formula, symmetry, case, theory, remark, result
Fe3Pt12Cu, P4/mmm, -, PBEsol+SOC, not the ground state, total magnetic moment per atom 0.77 Bohr magnetons per atom
CaLaAuSSe2, Cmcm, at 6 GPa, PET-OMat-S (machine-learned potential), -, volume per atom 22.8 A^3/atom
LaZn4, Cmcm, +5.4% shear strain between [001] and [100], SCAN+rVV10, -, "near-Fermi-level density of states (DOS, window half-width ≈ 0.2 eV) 0.531 states/eV per atom"
Ag2HgGeTe4, Pmn21, -, MACE-MPA-0 (machine-learned potential), without LO-TO splitting, ω_max(Γ) 184 cm-1